DFT results

the aqueous cleavage of the Si-O bond of SiF3-OSi(OH)3 (a cluster model of SiO2) by acid hydrolysis with H3O⁺, 2 further explicit waters, etchant at 1 mol/L, associative path by ωB97M-V/C-PCM//B3LYP-D4 (remark: this method missed its lab check; probably too high, as the hydronium must stay beside the bond) => overall free-energy barrier ΔG‡ (25 °C, largest climb from the reactants or any earlier minimum) 76.2 kJ mol⁻¹, log10 of the Eyring rate constant per bond (s⁻¹) at 25 °C and 1 M etchant -0.6
acidic Ge–Si hydrolysis (cluster: GeH3-SiH3, model for: SiGe, etchant: aq. H3O⁺), 3 more H2O in the explicit shell, etchant at 1 mol/L, alternative route, not the lowest found, dissociative (bond breaks first) by r2SCAN-D4/SMD//B3LYP-D4 (remark: this method missed its lab check; rough, as a constrained structure stands in for a saddle; ωB97M-V's barriers for Ge and SiGe are far above those from measured etch rates) => overall free-energy barrier ΔG‡ (25 °C, largest climb from the reactants or any earlier minimum) 195.9 kJ mol⁻¹
HCl-assisted oxidation by H2O2 in water of the Si-Ge bond in a SiH(GeH3)2-GeH3 cluster representing SiGe, 3 extra waters included explicitly, relative to the preassociated etchant at 1 M, single-step oxidation path by PBE0-D3(BJ)/SMD//B3LYP-D4 (remark: this method missed its lab check; another saddle is lower in this method; ωB97M-V's barriers for Ge and SiGe are far above those from measured etch rates) => overall free-energy barrier ΔG‡ (25 °C, largest climb from the reactants or any earlier minimum) 133.4 kJ mol⁻¹, log10(k_Eyring/s⁻¹) per bond at 25 °C with 1 mol/L pre-associated etchant -10.6
oxidation by aqueous ClO⁻ of the Si-Si bond at a (100)-like Si(OH)2-Si edge site of the H-terminated Si10 cage model of silicon, +3 explicit H2O, 1 M etchant, 1-step oxidation by PBE0-D3(BJ)/SMD//B3LYP-D4 (remark: this method missed its lab check; only the oxidant's O transfer was searched, and its Cl transfer may be much faster) => overall free-energy barrier ΔG‡ (25 °C, largest climb from the reactants or any earlier minimum) 39.1 kJ mol⁻¹, log10 of the Eyring rate constant per bond (s⁻¹) at 25 °C and 1 M etchant 5.9
H2O2/HF oxidation of the Ge-Ge bond in GeH(OH)2-GeH3, a cluster model of germanium, in water, +3 explicit H2O, [etchant] = 1 mol/L, preassociated, alternative to the lowest path, stepwise oxidation by r2SCAN-D4/SMD//B3LYP-D4 (remark: this method missed its lab check; ωB97M-V's barriers for Ge and SiGe are far above those from measured etch rates) => overall free-energy barrier ΔG‡ (25 °C, largest climb from the reactants or any earlier minimum) 91.7 kJ mol⁻¹
aqueous-phase Si–O bond cleavage of Si(NH2)(OH)2–OSiH3 (silicon oxynitride cluster) by HF2⁻ in the presence of NH4⁺, explicit solvation by 3 extra waters, 1 molar etchant in preassociated form, associative channel by ωB97M-V/C-PCM//B3LYP-D4 (remark: this method missed its lab check; probably overstates the barrier, as another protonated group would leave first; a lower path may exist) => overall free-energy barrier ΔG‡ (25 °C, largest climb from the reactants or any earlier minimum) 61.3 kJ mol⁻¹, log10(k_Eyring/s⁻¹) per bond at 25 °C with 1 mol/L pre-associated etchant 2.1
reaction of SiH3-H with aqueous H3O⁺ that breaks the Si-H bond by acid hydrolysis, adduct-free direct pathway, 1 M etchant, 3 added explicit waters by r2SCAN-D4/SMD//B3LYP-D4 (remark: this method missed its lab check; probably too high, as the hydronium must stay beside the bond) => overall free-energy barrier ΔG‡ (25 °C, largest climb from the reactants or any earlier minimum) 116.9 kJ mol⁻¹, log10 of the Eyring rate constant per bond (s⁻¹) at 25 °C and 1 M etchant -7.7
Si-H cleavage by HF(aq) in SiH2(OH)-H, extra explicit waters: 3, etchant: 1 M, mechanism: associative by r2SCAN-D4/SMD//B3LYP-D4 (remark: this method missed its lab check) => overall free-energy barrier ΔG‡ (25 °C, largest climb from the reactants or any earlier minimum) 45.7 kJ mol⁻¹, log10 of the Eyring rate constant per bond (s⁻¹) at 25 °C and 1 M etchant 4.8
the aqueous cleavage of the B-O bond of B(OH)2-OSi(OH)3 (a cluster model of borosilicate glass) by F⁻, 2 further explicit waters, etchant at 1 mol/L, associative path by ωB97M-V/SMD//B3LYP-D4 (remark: this method missed its lab check) => overall free-energy barrier ΔG‡ (25 °C, largest climb from the reactants or any earlier minimum) 71.1 kJ mol⁻¹, log10 of the Eyring rate constant per bond (s⁻¹) at 25 °C and 1 M etchant 0.3, common logarithm of the per-bond second-order rate constant k_2 in L mol⁻¹ s⁻¹ (Eyring theory, 25 °C, infinite dilution) 2.8
tin silicate model compound SiF3-OSn(OH)3 undergoing Si–O cleavage by HF2⁻ in aqueous medium, extra explicit waters: 3, etchant: 1 M, mechanism: associative by ωB97M-V/SMD//B3LYP-D4 (remark: this method missed its lab check; another path, with a much lower barrier, may be taken instead; the metal has fewer neighbors than in many solids, so may react far more easily than its film; the metal may hold too few waters; forms with a further bridge, which can be much lower, were left out) => overall free-energy barrier ΔG‡ (25 °C, largest climb from the reactants or any earlier minimum) 28.3 kJ mol⁻¹, log10 of the Eyring rate constant per bond (s⁻¹) at 25 °C and 1 M etchant 7.8
breaking of the Ge-Si bond in a cluster model of SiGe, GeH2(SiH3)-SiH3, on reaction with OH⁻ in the aqueous phase, adduct-free direct pathway, 1 M etchant, 6 added explicit waters by PBE0-D3(BJ)/SMD//B3LYP-D4 (remark: this method missed its lab check; ωB97M-V's barriers for Ge and SiGe are far above those from measured etch rates) => overall free-energy barrier ΔG‡ (25 °C, largest climb from the reactants or any earlier minimum) 121.4 kJ mol⁻¹, log10 of the Eyring rate constant per bond (s⁻¹) at 25 °C and 1 M etchant -8.5
aqueous oxidation of the Si-Si bond of SiH2(NH2)-SiH3 (a cluster model of silicon-rich nitride) by HO2⁻, extra explicit H2O: 3, etchant: 1 mol/L, path: alternative to lowest found, mechanism: multistep oxidation by r2SCAN-D4/SMD//B3LYP-D4 (remark: this method missed its lab check) => overall free-energy barrier ΔG‡ (25 °C, largest climb from the reactants or any earlier minimum) 37.9 kJ mol⁻¹
the aqueous cleavage of the Ti-O bond of Ti(OH)3-OTi(OH)3 (a cluster model of TiO2) by acid hydrolysis with H3O⁺, 6 further explicit waters, etchant at 1 mol/L, hydrolysis by r2SCAN-D4/SMD//B3LYP-D4 (remark: this method missed its lab check; the metal has fewer neighbors than in many solids, so may react far more easily than its film; the metal may hold too few waters; ωB97M-V's barriers on metals are below measured ones; forms with a further bridge, which can be much lower, were left out) => overall free-energy barrier ΔG‡ (25 °C, largest climb from the reactants or any earlier minimum) 59.2 kJ mol⁻¹, log10 of the Eyring rate constant per bond (s⁻¹) at 25 °C and 1 M etchant 2.4
aqueous-phase Si–N bond scission by HF + H3O⁺ in the SiCN model cluster SiF3-NHCH3, associative route in 1 M pre-associated etchant with 3 extra explicit solvent waters, an alternative to the lowest-lying route located by ωB97M-V/C-PCM//B3LYP-D4 (remark: this method missed its lab check; ωB97M-V's Si-N barriers are far below those from measured etch rates) => overall free-energy barrier ΔG‡ (25 °C, largest climb from the reactants or any earlier minimum) 77.9 kJ mol⁻¹
H3O⁺-assisted Si–O bond scission by HF in the titanium silicate cluster SiF3-OTi(OH)3 in water, explicit solvation by 3 extra waters, 1 molar etchant in preassociated form, associative channel by r2SCAN-D4/SMD//B3LYP-D4 (remark: this method missed its lab check; the metal has fewer neighbors than in many solids, so may react far more easily than its film; the metal may hold too few waters; forms with a further bridge, which can be much lower, were left out) => maximum Gibbs energy rise from the reactants or any on- or off-path minimum to a later transition state at 25 °C 43.2 kJ mol⁻¹, log10(k_Eyring/s⁻¹) per bond at 25 °C with 1 mol/L pre-associated etchant 5.2
Si-Si scission by OH⁻(aq) (Si model cluster: SiH(SiH3)2-SiH3), extra explicit waters: 2, etchant: 1 M, mechanism: associative by PBE0-D3(BJ)/SMD//B3LYP-D4 (remark: this method missed its lab check) => overall free-energy barrier ΔG‡ (25 °C, largest climb from the reactants or any earlier minimum) 52.5 kJ mol⁻¹, log10 of the Eyring rate constant per bond (s⁻¹) at 25 °C and 1 M etchant 3.6